We ran DFT (PBE) on trigonal NbVC (P3m1) and found that its softest optical mode frequency at q = 0 (negative if unstable) is 178.9 cm⁻¹.

We ran PET-MAD-S 1.6 (machine-learned potential) on monoclinic ordered In0.8Ga0.2Sb (Cm) and found that its softest optical mode frequency at q = 0 (negative if unstable) is 42.89 cm⁻¹.

When monoclinic HfMoAs4 (Cm) is calculated with DFT (PBEsol), the softest optical mode frequency at q = 0 (negative if unstable) is 115.1 cm⁻¹.

When tetragonal IrCo2Ga3 (P4/mmm) is calculated with PET-OMat-S (machine-learned potential), the softest optical mode frequency at q = 0 (negative if unstable) is 80.15 cm⁻¹.

We ran DFT (PBEsol) on rhombohedral ScAlO3 (R3c) and found that its softest optical mode frequency at q = 0 (negative if unstable) is 236.8 cm⁻¹, its average ε_∞ is 4.242, its isotropically averaged refractive index n(λ → ∞) is 2.060 and its birefringence (n_e − n_o) is -0.063.

When rhombohedral ordered In0.4Ga0.4Al0.2P (R3m) is calculated with PET-OMat-S+D3(BJ) (machine-learned potential), the softest optical mode frequency at q = 0 (negative if unstable) is 40.70 cm⁻¹.

When InAuCuSb (P3m1) is calculated with PET-OMat-S (machine-learned potential), the softest optical mode frequency at q = 0 (negative if unstable) is 78.67 cm⁻¹.

When hexagonal ordered NiP0.5As0.5 (P-6m2) is calculated with DFT (PBEsol), the softest optical mode frequency at q = 0 (negative if unstable) is 109.8 cm⁻¹.

We ran PET-OMat-S (machine-learned potential) on monoclinic TiW4 (C2/m) and found that its softest optical mode frequency at q = 0 (negative if unstable) is 122.8 cm⁻¹.

When Co2Ni (P-3m1) is calculated with MEAM (force field), the softest optical mode frequency at q = 0 (negative if unstable) is 138.8 cm⁻¹.

We ran PBE+D3(BJ) on rhombohedral SnZnSe2 (R3m) and found that its softest optical mode frequency at q = 0 (negative if unstable) is 35.79 cm⁻¹.

When tetragonal Fe2Co3Al (P4/mmm) is calculated with PET-OMat-S (machine-learned potential), the softest optical mode frequency at q = 0 (negative if unstable) is 144.2 cm⁻¹.